{"compound": "α-cristobalite SiO2(101) with 4.9 single silanols per nm²", "system": "band of the antisymmetric deformation of CH3 bonded to Si (6 modes per cell) at the reacting site before the step O-SiMe3* + GaMe3 → O-GaMe2* + SiMe4 (earlier: SiMe3(NMe2) binds at O-H and loses NMe2 as HNMe2), 1.6 nm² cell", "method": "rev-vdW-DF2", "remark": "not checked against measurements", "infrared intensity (per cell, field normal to the surface) [km/mol]": 8.7}
{"compound": "monoclinic HfO2", "system": "substitutional Ba impurity at the Hf site, charge -1, spin 1/2, about C1 symmetry, nucleus: Hf with 7 O at 2.00 to 2.75 Å, 2.75 Å from the atom with the most spin", "method": "DD-PBE0 on HSE06 geometries", "remark": "this charge is never the stable one; the isotropic part lacks core polarization", "isotropic ¹⁷⁷Hf hyperfine coupling a [MHz]": -14.8, "axial ¹⁷⁷Hf hyperfine coupling b (A∥ = a + 2b) [MHz]": 0.31}